First-principles data

a (1 1 1)-oriented LaMn₆Ge₆ surface in Cmmm, no. 65 was studied in r²SCAN, where its surface energy equals 1.02 J/m2.